First-principles data

1. Ru(dmpd)2 adsorbed on Ru(0001), dmpd: 2,4-dimethylpentadienyl: rev-vdW-DF2 change in zero-point energy upon adsorption -0.15 eV, net QTAIM charge on the adsorbate -0.14 e
2. interstitial H in amorphous In-Ga-Zn oxide (In:Ga:Zn = 2:1:3): HSE06 (relaxed in HSE06) + transition-state theory with r²SCAN prefactors (remark: a learned potential made the glass; the activation energy is too high, to judge by measurements) inter-sample standard deviation of the diffusivity activation energy, charge state +1, between 100 and 400 °C 0.16 eV